W4S5Te3 (P3m1) (under uniaxial strain of +2% in the [1-100] direction) was studied in SevenNet-0+D3(BJ) (machine-learned potential), where its elastic strain energy equals 2.041 meV/atom and its σ_uniaxial (tensile > 0) equals 1.676 GPa.
Within PET-MAD-S 1.6 (machine-learned potential), MoW2 (P-3m1) (+1.5% isotropic strain within the (0001) plane) is found to have an elastic strain energy of 8.648 meV/atom and an average of the two in-plane principal stresses (tension taken as positive) of 5.804 GPa.
Within PET-OMat-S (machine-learned potential), NbTiSr2O6 (P4/mmm) (-2% isotropic strain within the (001) plane) is found to have an elastic strain energy of 12.41 meV/atom and an average of the two in-plane principal stresses (tension taken as positive) of -8.028 GPa.
Cr2W2ZrHf (Imm2) (under uniaxial strain of +1.6% in the [010] direction) was studied in SevenNet-0 (machine-learned potential), where its elastic strain energy equals 2.117 meV/atom and its σ_uniaxial (tensile > 0) equals 2.512 GPa.
Within PET-MAD-S 1.6 (machine-learned potential), Al4CuRu (Cmmm) (+2% equibiaxial strain in (100), other strain components zero) is found to have an elastic strain energy of 9.524 meV/atom and an average of the two in-plane principal stresses (tension taken as positive) of 5.284 GPa.
ZnMgSe2 (P3m1) (+1.6% isotropic strain within the (0001) plane) was studied in PET-OMAD-S (machine-learned potential), where its elastic strain energy equals 3.524 meV/atom and its average of the two in-plane principal stresses (tension taken as positive) equals 1.402 GPa.
Within PET-OMAD-S (machine-learned potential), Al2GaN3 (Cm) (-1.5% isotropic strain within the (010) plane) is found to have an elastic strain energy of 5.803 meV/atom and an average of the two in-plane principal stresses (tension taken as positive) of -5.706 GPa.
Within MACE-MPA-0+D3(BJ) (machine-learned potential), TiHfAl4O10 (Amm2) (+1.2% isotropic strain within the (001) plane) is found to have an elastic strain energy of 3.424 meV/atom and an average of the two in-plane principal stresses (tension taken as positive) of 4.181 GPa.
Within PET-OMAD-S (machine-learned potential), rock-salt scandium monosulphide (Fm-3m) (-1.5% isotropic strain within the (110) plane) is found to have an elastic strain energy of 4.828 meV/atom and an average of the two in-plane principal stresses (tension taken as positive) of -3.111 GPa.
Al4Cu3Ti7 (P4mm) (-1% isotropic strain within the (001) plane) was studied in EAM (force field), where its elastic strain energy equals 0.559 meV/atom and its average of the two in-plane principal stresses (tension taken as positive) equals -0.577 GPa.
Within DFT-PBEsol, dolomite (MgCaC2O6) (-1.2% isotropic strain within the (0001) plane) is found to have an elastic strain energy of 2.210 meV/atom and an average of the two in-plane principal stresses (tension taken as positive) of -2.549 GPa.
Al4Cu11Ag (P-4m2) (+1% isotropic strain within the (001) plane) was studied in EAM (force field) (remark: doubtful: it relaxed to a cell whose proportions differ from the given one's by over 8%), where its elastic strain energy equals 0.323 meV/atom and its average of the two in-plane principal stresses (tension taken as positive) equals 0.384 GPa.
A sheet of HfTiS2Se2 (+0.8% uniaxial strain along a shortest lattice vector) was studied in DFT-PBE, where its elastic strain energy equals 0.344 meV/atom and its uniaxial stress as force per unit width (positive for tension) equals 0.516 N/m.
Within PET-OMAD-S (machine-learned potential), TiZrHf2N4 (Cm) (+1.5% isotropic strain within the (010) plane) is found to have an elastic strain energy of 6.907 meV/atom and an average of the two in-plane principal stresses (tension taken as positive) of 6.637 GPa.
Within DFT-PBEsol, NbTaLi16P8O (R3) (+1% isotropic strain within the (0001) plane) is found to have an elastic strain energy of 0.643 meV/atom and an average of the two in-plane principal stresses (tension taken as positive) of 0.838 GPa.
Within MACE-MPA-0 (machine-learned potential), rock-salt indium mononitride (Fm-3m) (+0.75% isotropic strain within the (001) plane) is found to have an elastic strain energy of 1.266 meV/atom and an average of the two in-plane principal stresses (tension taken as positive) of 2.051 GPa.
Within rigid-ion Morse (force field), GeSi2O6 (C222) (+1.6% isotropic strain within the (010) plane) is found to have an elastic strain energy of 4.279 meV/atom and an average of the two in-plane principal stresses (tension taken as positive) of 2.875 GPa.
ZnCdSSe (P3m1) (-1.2% isotropic strain within the (0001) plane) was studied in SevenNet-0 (machine-learned potential), where its elastic strain energy equals 2.149 meV/atom and its average of the two in-plane principal stresses (tension taken as positive) equals -1.173 GPa.
Within DFT-PBE, ZnHg2Te3 (C2) (under uniaxial strain of +0.5% in the [100] direction) is found to have an elastic strain energy of 0.073 meV/atom and a σ_uniaxial (tensile > 0) of 0.145 GPa.
Within PET-OMat-S (machine-learned potential), MoW2Nb2 (I4/mmm) (+1.5% isotropic strain within the (001) plane) is found to have an elastic strain energy of 9.252 meV/atom and an average of the two in-plane principal stresses (tension taken as positive) of 5.777 GPa.
In2Zr3Sr3N2 (P-4m2) (+1.2% isotropic strain within the (001) plane) was studied in PET-OMat-S (machine-learned potential), where its elastic strain energy equals 2.657 meV/atom and its average of the two in-plane principal stresses (tension taken as positive) equals 1.518 GPa.
Within PET-OMat-S (machine-learned potential), Al3Pt5 (Pbam) (+2.4% equibiaxial strain in (001), other strain components zero) is found to have an elastic strain energy of 20.01 meV/atom and an average of the two in-plane principal stresses (tension taken as positive) of 8.459 GPa.
Within MACE-MPA-0 (machine-learned potential), NiCeSi2 (Cmcm) (-2% isotropic strain within the (001) plane) is found to have an elastic strain energy of 9.381 meV/atom and an average of the two in-plane principal stresses (tension taken as positive) of -4.542 GPa.
La2InAl2Sb (Imm2) (-3% biaxial strain in the (001) plane, other dimensions held) was studied in DFT-r2SCAN, where its elastic strain energy equals 22.17 meV/atom and its average of the two in-plane principal stresses (tension taken as positive) equals -4.665 GPa.